Task: estimate the r2SCAN meta-GGA result for Co3 Si2 Ti2 (R3m, No. 160).
Answer: atomic volume 12.5 Å³/atom

Task: estimate the r2SCAN meta-GGA result for Ge1 Ir2 Sb1 (Pmc21, No. 26).
Answer: number of electrons in occupied 5s states per Sb atom 1.5, occupied Sb 5s band centre relative to EF -10.55 eV, number of electrons in occupied 5p states per Sb atom 3.1 and occupied Sb 5p band centre relative to EF -4.71 eV

Task: estimate the r2SCAN meta-GGA result for Ag1 Co4 Ti5 (P4/mmm, No. 123).
Answer: electronic density of states at the Fermi level N(EF) 0.60 per eV per atom

Task: estimate the r²SCAN+rVV10 shifted to the HSE06 gap result for Br8 Cs1 Nb1 Tl2 (P2/m, No. 10).
Answer: long-wavelength index of refraction 2.45, optical permittivity ε_opt 6.00, refractive index at a wavelength of 589 nm 2.10, birefringence Δn at long wavelengths 0.416, birefringence Δn at 589 nm 0.702 and direct optical absorption onset E_onset at 1 μm⁻¹ 1.19 eV